First-principles data

Calculations on LuZr2Te2 [I4mm, tetragonal] with PBE yield a formation energy of -0.73 eV per atom. With r²SCAN, we obtain for GdInF6 [P21/m, monoclinic] a formation energy of -3.58 eV per atom. Calculations on Cs3Tl3Cr2Te6 [P-62m, hexagonal] with r²SCAN yield a formation energy of -0.65 eV per atom. With r²SCAN, we obtain for CsBaSrReO6 [Pc, monoclinic] a formation energy of -2.46 eV per atom. Calculations on LuCo2Cr3S8 [R-3m] with r²SCAN yield a formation energy of -1.10 eV per atom. Calculations on Lu3GaGe [Pmc21, orthorhombic] with r²SCAN yield a formation energy of -0.72 eV per atom. Calculations on KAlSiS4 [I-4, tetragonal] with HSEsol yield a formation energy of -1.10 eV per atom. With r²SCAN, we obtain for AlTaP2N6 [C2/c, monoclinic] a formation energy of -0.93 eV per atom.